Simulation summary

Compound; Space group; Functional; Remark; Result; experiment
VTi2O4; Fdd2; Boltzmann equation in r2SCAN+U; without scattering by spins; "lattice thermal conductivity anisotropy κ_max/κ_min at room temperature (r2SCAN+U, BTE) 1.53; r2SCAN+U BTE phonon thermal conductivity κ_ph in the direction of poorest heat conduction at room temperature 8.40 W/mK; r2SCAN+U BTE lattice thermal conductivity κ_lat at room temperature, averaged over x, y and z 10.29 W/mK; orientationally averaged lattice contribution to the thermal conductivity for a crystallite size of 50 nm at room temperature (DFT+U, r2SCAN functional) 5.5 W/mK"; -
cubic GaN; -; G0W0 with spin-orbit coupling; -; calculated band gap 3.4 eV; band gap 3.23 eV (β, 300 K, direct)
Sc2B3C2; Cmmm; r2SCAN meta-GGA; -; "crystallographic density D_x 3.34 g/cc; energy relative to competing phases 47 meV atom⁻¹; Fermi-level density of states 0.28 per eV per atom"; -
TlSbP2S6; P21; r2SCAN+rVV10; -; "shear modulus 11 GPa; Young's modulus E 28 GPa"; -
InAsSe; Pnma; strained cells' stresses (r2SCAN+rVV10); -; longitudinal elastic constant supplied to AMSET 41 GPa; -
Ga4SnSb2Te; I-42m; r2SCAN meta-GGA; -; max. principal κ_L (300 K, BTE, r2SCAN) 14.17 W/mK; -
AuIrLa2; P21/m; r2SCAN meta-GGA; -; "shear modulus 19 GPa; Young's modulus E 53 GPa"; -
CsCl-type TlMg; -; r2SCAN meta-GGA; -; ΔH_f 0.0 eV atom⁻¹; formation enthalpy -12 kcal/mol, or -0.26 eV/atom (298 K)
(010) ZnCu2GeTe2S2 surface; Pmn21; r2SCAN meta-GGA; -; VBM depth below vacuum 4.9 eV; -
In2MgN2; R-3m; r2SCAN's bands fitted to HSE06's (with spin-orbit coupling); -; E_g of the adopted band structure in HSE06 with spin-orbit interaction 1.04 eV; -
Ge3AsP2; C2/m; HSE06 hybrid DFT; -; calculated smallest direct band-gap energy E_g,dir 1.24 eV; -
GaCuSeS; I212121; strained cells' stresses (r2SCAN); -; longitudinal elastic constant supplied to AMSET 124 GPa; -